{"formula": "brannerite-type copper metavanadate", "sg": "C2/m", "xc": "r2SCAN+U", "energy above hull [meV/atom]": 1, "density [g/cm³]": 4.38}